First-principles data

## Ca3SeSiC2 (No. 65)
r²SCAN results
maximum zone-centre phonon frequency ω_max of the modelled cell: 1116 cm^-1

## VHfI6 (No. 12), (0001) biaxial strain, ε = +1.5%
PBEsol+DMFT results
largest long-lived d-shell local moment in the paramagnetic state: 2.991 μ_B
largest unscreened (instantaneous) d-shell local moment: 3.129 μ_B